Calculated properties

| Formula | Symmetry | Case | Theory | Remark | Result |
|---|---|---|---|---|---|
| CdSnAsP | Cc | - | r2SCAN+rVV10 and r2SCAN | - | largest thickness-shear coupling k² 0.2 %; maximum effective transverse piezoelectric coefficient e31,f 0.13 C/m²; maximum thin-film energy harvesting figure of merit 0.1 GPa |
| Mg₂SbO₂(AsO₄) | Cmcm | - | r²SCAN | has imaginary modes | minimum phonon frequency (negative if imaginary) -29 cm⁻¹; phonon cutoff frequency 996 cm⁻¹; frequency of the highest longitudinal optical (LO) mode at the Γ point 990 cm⁻¹ |
| SrBiCuOSe₂ | P2₁/m | - | r²SCAN | - | clamped-ion dielectric permittivity ε(∞) 9.10; lattice contribution to the permittivity ε_latt 19.6; n 3.02; optical anisotropy Δn 0.950; normal-incidence reflectivity from ε∞ 0.252; electronic polarizability 22.9 Å³ per formula unit |
| HgZnS2 | P-4m2 | - | r²SCAN | signs depend on the cell's orientation | piezoelectric stress coefficient e15 -0.65 C/m²; piezoelectric stress coefficient e31 -0.28 C/m² |
| RbNaTiO3 | C2/c | holes | r2SCAN + SOC | - | thermopower at 900 K for a doping level of 1e+18 cm⁻³ 883 μV/K; thermopower at 900 K for a doping level of 1e+19 cm⁻³ 685 μV/K; thermopower at 900 K for a doping level of 1e+20 cm⁻³ 487 μV/K; thermopower at 900 K for a doping level of 1e+21 cm⁻³ 290 μV/K |
| LiCaSb | Pnma | - | HSE06 + SOC | - | intrinsic carrier conc. (T = 600 K) 1.3e+15 cm^-3; intrinsic carrier conc. (T = 900 K) 8.3e+16 cm^-3 |
| CsFe₃(SeO₃)₂F₆ | P3̄m1 | at 300 K | r2SCAN+U | - | median phonon mean free path for heat conduction 5.6 nm; median group velocity of heat-carrying phonons 2.3 km s⁻¹; median relaxation time τ of the heat carriers 2.5 ps |
| Sr2CdAs2 | Cmc21 | at 600 K | r2SCAN+rVV10 | - | lattice contribution to the thermal conductivity parallel to a 1.4 W/m·K; lattice thermal conductivity κl in the b direction 0.80 W/m·K; lattice thermal conductivity along [001] 1.0 W/m·K |
| CuPt-ordered InGaP₂ | - | hole carriers | r2SCAN + SOC | - | thermopower at 600 K for a doping level of 1e+18 cm⁻³ 590 μV/K; thermopower at 600 K for a doping level of 1e+19 cm⁻³ 394 μV/K; thermopower at 600 K for a doping level of 1e+20 cm⁻³ 210 μV/K; thermopower at 600 K for a doping level of 1e+21 cm⁻³ 83 μV/K |
| InCrSe₃ | Pnma | - | r2SCAN+rVV10 | - | single-axis rms displacement u_rms (In, 298 K) 0.129 Å; single-axis rms displacement u_rms (Cr, 298 K) 0.101 Å; single-axis rms displacement u_rms (Se, 298 K) 0.114 Å |
| CsClO₃ (cesium chlorate) | R3m | mobile electrons | r2SCAN + SOC | - | maximum PF/τ at 300 K 10 ×10¹⁰ W/(m K² s); maximum PF/τ at 600 K 30 ×10¹⁰ W/(m K² s); maximum PF/τ at 900 K 51 ×10¹⁰ W/(m K² s) |
| B2 IrAl | Pm-3m | electrons | r2SCAN + SOC | The undoped crystal's own electrons and holes change the coefficient by 10 μV/K or more up to 10²¹ per cm³ at 300 K, up to 10²¹ at 600 K and up to 10²¹ at 900 K, and the second set's often at heavier doping and lower temperature too. Those values hang on the overlap, and on giving electrons and holes the same relaxation time. HSE06 gives these bands no gap | thermopower at 600 K for a doping level of 1e+18 cm⁻³ -6 μV/K; thermopower at 600 K for a doping level of 1e+19 cm⁻³ -6 μV/K; thermopower at 600 K for a doping level of 1e+20 cm⁻³ -7 μV/K; thermopower at 600 K for a doping level of 1e+21 cm⁻³ -9 μV/K |